Simulation summary

formula, symmetry, system, method, remark, result
InGaZnO4 (amorphous), -, "O atom (bonded to 3 In and 1 Zn; 3.66 Å from the defect) at interstitial H (charge +1; as a hydroxyl; nearest metals Zn at 2.2 Å, Ga at 2.3 Å, In at 2.4 Å, In at 2.6 Å and Zn at 2.7 Å)", DFT-r2SCAN, "not checked against measurements; a learned potential made the glass; without the cell's charged background, about 0.2 eV higher per unit of positive charge; with the core hole its sign may differ", "O 1s binding energy shift in the initial-state approximation, relative to the O mean in the pristine film 0.18 eV; initial-state ΔBE(O 1s) vs. the same atom without the defect 0.09 eV"
β-trisilicon tetranitride, -, "N antisite on the Si site, charge -2, spin 1/2, about C1 symmetry, nucleus: N with 2 Si at 1.61 to 1.62 Å, 2.58 Å from the atom with the most spin", r2SCAN on HSE06 geometries, in a test radical the isotropic part was over 25% off the all-electron value, ¹⁴N Fermi contact hyperfine constant 7.53 MHz; nitrogen-14 anisotropic hyperfine parameter (A∥ − a)/2 1.77 MHz
bare Ru(0001) surface, -, "ordered monolayer of the alcohol C12H26O (R-OH → RO* + ½ H2, R = dodecyl), surface density 4.54 molecules per nm², 2 in each cell", BEEF-vdW on rev-vdW-DF2 geometries, this kind of calculation missed its lab check; such changes were mostly too negative, WF shift vs. uncoated substrate -1.89 eV
α-quartz SiO2, P3221, "vacancy of O next to interstitial H, in its lowest form at each charge", DD-r2SCAN, not checked against measurements, "charge-state transition level (−/+) referenced to the VBM 7.07 eV; pressure dependence of the (+1/-1) level above EV, d(ET − EV)/dP 13 meV/GPa; ∂(E_CBM − ε(+1/-1))/∂P 116 meV/GPa"
gaseous CuCl(PMe3), -, name: chloro(trimethylphosphine)copper, r2SCAN-D4//ωB97X-D3(BJ), not checked against measurements; the ion is at best metastable, VDE (anion) 0.54 eV
substitutional nitrogen impurity (N_O) in amorphous In-Ga-Zn-O of composition In:Ga:Zn = 3:2:1, -, "in place of an O atom that was bonded to two Ga (1.98, 2.11 Å) and two In (2.12, 2.19 Å)", HISS, "a learned potential made the glass; not checked against measurements, and a related check on crystals missed; one site in one model", charge-state transition level (−/+) under the CBM 1.51 eV; charge-state transition level (−/+) referenced to the VBM 1.80 eV
fluorite-type cobalt disilicide, "Fm-3m, cubic", "diffusion of Co-site Mo via Co vacancies, path: the lowest for long-range travel", DFT-PBEsol, not checked against measurements, "lowest eigenvalue of the saddle-point elastic dipole tensor relative to the orientation-averaged ground state (positive for lattice expansion) -1.5 eV; intermediate principal value of the saddle-point elastic dipole tensor relative to the orientation-averaged ground state (positive = expansive) 7.1 eV; highest principal value of the activation elastic dipole tensor (saddle point minus orientation-averaged ground state, positive for expansion) 12.6 eV"
cubic elemental tantalum (Ta), "Im-3m, cubic", Ni at a substitutional site, LAK + defect scattering theory, -, dilute-limit defect resistivity per at.% 4.16 μΩ cm per at.%
the reaction SiF2I2* → SiF2I* + I* on Si-terminated tetragonal MoSi2(112), -, -, r2SCAN+rVV10//rev-vdW-DF2, not checked against measurements, reaction energy with each species adsorbed separately -1.59 eV
amorphous In-Ga-Zn-O (In:Ga:Zn = 1:1:4), -, "Zn atom (bonded to 4 O; 3.56 Å from the defect) at an O vacancy holding two H (charge 0; as two H on metals; the missing O was bonded to 4 Zn; nearest metals Zn at 1.9 Å, Zn at 2.0 Å, Zn at 2.1 Å, Zn at 2.1 Å and Zn at 3.7 Å)", LAK on r2SCAN geometries, such values missed their lab check; a learned potential made the glass; includes a lasting rearrangement of the glass, zinc-67 quadrupolar coupling C_Q 28.7 MHz
"Cu adatom on Cu(100), 1.5% biaxial tension", -, -, r2SCAN+rVV10, -, minimum adatom–Cu distance at the TS of the lowest-barrier hop 2.28 Å; height above the topmost atom of the clean surface at the saddle point of the lowest-barrier hop 1.78 Å; Bader charge at the saddle point for the most favorable hop 0.01 e; adatom spin moment magnitude (Hirshfeld) at the lowest-barrier hopping saddle point 0.00 Bohr magnetons
the reaction CHNH2* → CNH2* + H* on Ni-terminated δ-Ni2Si(100) (axes b < a < c), -, -, harmonic transition-state theory on optB88-vdW//rev-vdW-DF2, the same calculation in rev-vdW-DF2 missed its lab check on barriers, log10 of the rate constant of the forward reaction in s⁻¹ at 200 °C 6.5; log10 of the rate constant of the forward reaction in s⁻¹ at 300 °C 7.9; log10 of the rate constant of the forward reaction in s⁻¹ at 400 °C 8.8; base-10 logarithm of the per-site reverse rate constant in s⁻¹ at 300 °C and unit coverages 10.8
migration of the aluminum self-interstitial along the Σ3 (111) symmetric grain boundary ([1-10] tilt axis) in CsCl-type IrAl, -, -, DFT-PBEsol, "not checked against measurements; the defect's lowest form includes an antisite, and might come apart", "migration barrier along [1-10] 1.02 eV; migration barrier along [11-2] 1.02 eV; migration barrier along the easiest direction, referenced to bulk 0.51 eV; migration barrier in the easiest direction minus the bulk's, plus the segregation energy -7.55 eV"
pair of neutral Si and Pt atoms in vacuum, -, "lowest electronic state found, relative to the separated-atom limit", scalar-relativistic LDA, not checked against measurements, interaction potential at an internuclear distance of 0.25 Å 10147.5 eV; interaction potential at an internuclear distance of 0.3 Å 6487.8 eV; interaction potential at an internuclear distance of 0.35 Å 4357.9 eV; interaction potential at an internuclear distance of 0.4 Å 3031.1 eV; interaction potential at an internuclear distance of 0.45 Å 2152.2 eV; interaction potential at an internuclear distance of 0.5 Å 1554.0 eV
ZrN, Fm-3m, "Zn on N's site, rich limits set by the pure elements or spontaneous vacancies, ignoring other compounds", PBEsol on r2SCAN geometries, not checked against measurements, "solution energy of Zn under Zr-rich conditions, relative to bulk Zn 3.23 eV; solution energy of Zn under N-rich conditions, relative to bulk Zn 6.21 eV"
aluminium nitride (AlN), -, "Al antisite on the N site, charge +3, spin 1/2, about C1 symmetry, nucleus: Al with 4 N at 1.84 to 1.90 Å, 4.57 Å from the atom with the most spin", DD-PBE0 on HSE06 geometries, this charge is never the stable one, ²⁷Al quadrupolar coupling constant -5.38 MHz; net spin within the atom's Voronoi cell 0.008 electrons
the reaction RhI* → Rh* + I* on Al/Rh-terminated RhAl(110), -, -, harmonic transition-state theory on RPBE//rev-vdW-DF2, -, log10 of the rate constant of the forward reaction in s⁻¹ at 200 °C 9.1; log10 of the rate constant of the forward reaction in s⁻¹ at 300 °C 9.6; log10 of the rate constant of the forward reaction in s⁻¹ at 400 °C 10.0; base-10 logarithm of the per-site reverse rate constant in s⁻¹ at 300 °C and unit coverages 9.9
"atomic O adsorbed on hydroxylated β-Ga2O3(010), with 5.8 terminal OH and 5.8 bridging OH per nm²", -, coverage of 0.73 × 10¹⁴ cm⁻², HSE06-D3//r2SCAN+rVV10, "not checked against measurements; at best metastable, as a reacted form is lower in r2SCAN+rVV10; a bond of the surface opens", "adsorption energy, defined as E(adsorbate/surface) − E(surface) − E(free adsorbate) -1.52 eV; adsorption energy referenced to half a gas-phase O2 molecule 1.19 eV"
amorphous oxide of In and Zn in the atomic ratio 1:2, -, "O atom (bonded to 2 In and 2 Zn; 3.36 Å from the defect) at an O vacancy holding two H (charge +2; as one H on metal and a hydroxyl; the missing O was bonded to 2 In and 2 Zn; nearest metals Zn at 2.0 Å, In at 2.1 Å, In at 2.6 Å, Zn at 3.0 Å and Zn at 3.0 Å)", HSE06 on r2SCAN geometries, such values missed their lab check; a learned potential made the glass, nuclear quadrupole coupling constant C_Q of ¹⁷O 2.43 MHz
breakdown of CH3OH* into CH3* and OH* on an Mo(110) surface carrying a preadsorbed Br layer of 6.2 atoms per nm², -, slab cell with a surface area of 1.12 nm², optB88-vdW//rev-vdW-DF2, not checked against measurements, reaction energy with each species adsorbed separately -1.34 eV
additional C atom in a-TaN, -, "in one cell, at the highest saddle of the easiest endless path, with nearby atoms N 1.87, Ta 2.04, Ta 2.05, Ta 2.20 Å away, without zero-point energy", PBEsol on rescaled r2SCAN geometries, "not checked against measurements; a most stable site has a host atom moved to another place, and a lower one may have been missed; for H in metallic glasses such barriers are mostly above the measured ones; a learned potential made the glass", diffusion barrier 3.85 eV
clean Si(001)-(2×1) under +3.0% biaxial strain, -, "reaction Ge2H6(g) → GeH3* + GeH3* (dissociative adsorption; the two halves go to facing atoms of two dimer rows) at whichever two nearby dimer atoms give the lowest path (bare Si and bare Si), in-plane supercell area 2.51 nm²", r2SCAN+rVV10, not checked against measurements; the path was followed in a higher electronic state, "reaction energy ΔE, separated reactants → product -2.53 eV"
alpha-Al2O3, R-3c, "Ga on Al's site, neutral, averaged over directions", PBEsol (partly with r2SCAN force constants) + T-matrix and Boltzmann transport, the same calculation in r2SCAN missed its lab check, lattice thermal conductivity at 300 K for a defect concentration of 1 × 10¹⁷ cm⁻³ 36.5 W/mK; lattice thermal conductivity at 300 K for a defect concentration of 1 × 10¹⁸ cm⁻³ 36.4 W/mK; phonon thermal conductivity at 300 K and a defect density of 1 × 10¹⁹ cm⁻³ 35.7 W/mK; lattice thermal conductivity at 300 K for a defect concentration of 1 × 10²⁰ cm⁻³ 31.2 W/mK; lattice thermal conductivity (LTC) with 1 × 10^21 defects/cm^3 at T = 300 K 20.0 W/mK
Os, P63/mmc, "free-standing 0.95 nm diameter [10-10] nanowire, 24 atoms per repeat", PBEsol on rescaled r2SCAN geometries, functionals differ widely on its moments, "g(EF), electronic density of states per atom at the Fermi level 1.59 states/(eV atom)"
clean W(110) surface, -, "reaction HfCp(NMe2)3 → C11H22HfN3* + H* (by C-H scission; HfCp(NMe2)3 = (cyclopentadienyl)tris(dimethylamido)hafnium) at a full inhibitor layer of isopropanol (bound by iPrOH → C3H7O* + ½ H2; 4.0 per nm²), lateral cell area 1.48 nm², under 10 Pa of gas", transition-state theory on r2SCAN+rVV10, not checked against measurements; the top may be a constrained point on the way into the layer; with estimated vibrations, "Arrhenius Ea of the reaction from the adsorbed state at 250 °C 1.57 eV; log10 of the forward prefactor in s⁻¹ at 250 °C, with the adsorbed state as the initial state 8.2; log10(k/s⁻¹) from the adsorbed state at 250 °C -6.9; log kb (base 10, backward reaction, s⁻¹) at 250 °C 7.8; log10 of the reactive sticking probability at 250 °C -19.5"
m-hafnium(IV) oxide, -, "Li dopant on a Hf site, charge -3, atom: Hf with 7 O at 1.97 to 2.33 Å, 3.0 Å from the defect", HSE06 ΔSCF on r2SCAN geometries, "such values missed their lab check, which had only other elements; the frozen core may make Hf's shifts 10 to 20% too large", ΔBE(Hf 4f) vs. defect-free bulk -0.88 eV
one In atom on free-standing 1L 1H-MoS2 with a 21.8°-misoriented 5-7 tilt boundary with S-S bonds, -, -, r2SCAN+rVV10, this method missed its lab check, "maximum binding energy over all sites, relative to the free atom (positive = bound) 2.54 eV; saddle-point energy for passing through, measured from the free-atom limit -0.49 eV; relative energy of the deepest site (zero: In atom in its bulk) 0.10 eV; energy relative to bulk In at the transition state for passing through 2.16 eV; lowest-energy-site energy with respect to an adatom on the pristine monolayer -1.14 eV; energy change from an adatom on the pristine sheet to the transition state for crossing the sheet 0.91 eV"
clean RuAl(110) slab, -, "Cl atom (in ClSi; bonded to Si) of reacted Si2Cl6 (split into Cl3Si2 (on Ru) and 3 × Cl (on Al and Ru)), coverage 1.00 × 10¹⁴ cm⁻²", r2SCAN+rVV10, other products may be lower, internuclear distance of the chlorine-silicon bond 2.03 Å; Δz above the uppermost heavy atom of the adsorbate-free surface 3.8 Å
"H_i defect in amorphous In-Ga-Zn oxide, cation ratio In:Ga:Zn = 1:3:2", -, mean value over the sites, DFT-HSE06, "a learned potential made the glass; not checked against measurements; leaves out levels buried in the valence band, so may be too shallow; some of its traps are shallow in r2SCAN, and may ionise in a larger cell", "filled Kohn-Sham defect level relative to the conduction band minimum (charge -1, as a hydroxyl beside two trapped electrons) -1.28 eV"
Cl substituting for Al at the Σ5 (310)[001] symmetric tilt grain boundary in NiAl with the CsCl structure, -, solute coverage of one atom per 0.78 nm², RPBE, "not checked against measurements; a lower, rearranged form isn't counted", "ΔW_sep per solute atom (Rice-Wang), solute at the most stable site of either fracture surface, negative for embrittlement -3.15 eV"
TiSi, Pnma, "H trapped at a vacancy of Ti, H next to 3 Ti and 4 Si, including the vacancy's formation, H taken from H2 gas, removed Ti referred to the pure element", RPBE on rescaled r2SCAN geometries, not checked against measurements, solution energy E_sol excluding zero-point energy 3.22 eV; heat of solution with the ZPE correction calculated in r2SCAN 3.24 eV
4H-carborundum, -, "P–O defect pair (P_C–O_C), lowest-energy configuration for each charge state", DD-r2SCAN, not checked against measurements, "relaxation volume in charge state +1 with the Fermi level at the valence band maximum 13.1 Å3; V_rel (q = +1, EF = CBM) 13.6 Å3; linear strain dependence of the formation energy under in-plane biaxial tension on (001), defect charge +1, Fermi level pinned at the valence band edge -343 meV/%; strain sensitivity of the defect formation energy under [100] uniaxial tensile stress, signed minimum over orientations (q = +1, Fermi level at VBM) -227 meV/%; upper limit over orientations of the formation energy vs. tensile strain slope, uniaxial stress along [100], charge +1, Fermi energy at the valence band edge 15 meV/%"